Al₄Se₂SiSn (I4̄) / r²SCAN+D3(BJ) / mean electronic dielectric constant ε_∞ 9.975 / orientationally averaged refractive index in the long-wavelength limit 3.158
BrCaCl₅MgTl₂ (P1) / DFT (r2SCAN) (remark: doubtful: the cells may differ in a second way, such as a distortion that only some of them made, so their differences needn't come from the stated change) / mean electronic dielectric constant ε_∞ 3.451
Br₂I₄Rb₂Th (C2/m) / DFT (r2SCAN) / mean electronic dielectric constant ε_∞ 3.218 / orientationally averaged refractive index in the long-wavelength limit 1.794
Cd₂Mg₂SSe₃ (P3m1), (112̄0) plane strained biaxially by +2% / r²SCAN+D4 / mean electronic dielectric constant ε_∞ 5.017 / orientationally averaged refractive index in the long-wavelength limit 2.240
RbKNa₂S₂ (rubidium potassium sodium sulfide) (P4mm) / DFT-PBEsol / mean electronic dielectric constant ε_∞ 3.639 / orientationally averaged refractive index in the long-wavelength limit 1.908 / birefringence (n_e − n_o) 0.006
CdS₃SeZn₃ (R3m) / DFT-PBEsol (remark: doubtful) / mean electronic dielectric constant ε_∞ 6.487 / orientationally averaged refractive index in the long-wavelength limit 2.547
NaBeP (sodium beryllium phosphide) (P6₃/mmc) / DFT-PBEsol / mean electronic dielectric constant ε_∞ 7.546 / orientationally averaged refractive index in the long-wavelength limit 2.747
Cs2Ca2AsSb (P4mm) / DFT (r2SCAN) / mean electronic dielectric constant ε_∞ 5.515 / orientationally averaged refractive index in the long-wavelength limit 2.348 / birefringence (n_e − n_o) -0.093
Al₃AsP₂ (I4̄m2) / HLE16 / mean electronic dielectric constant ε_∞ 6.973 / orientationally averaged refractive index in the long-wavelength limit 2.641
FrAg₃S₂ (francium silver sulfide) (C2/m) / DFT (r2SCAN) / mean electronic dielectric constant ε_∞ 4.304 / orientationally averaged refractive index in the long-wavelength limit 2.075
BaMoO₈SrW (I4̄m2) / LDA+U / mean electronic dielectric constant ε_∞ 3.253 / orientationally averaged refractive index in the long-wavelength limit 1.804 / birefringence (n_e − n_o) 0.110
MgSe₃Sn₂TeZn (Cm) / DFT (r2SCAN) (remark: doubtful) / mean electronic dielectric constant ε_∞ 11.03 / orientationally averaged refractive index in the long-wavelength limit 3.321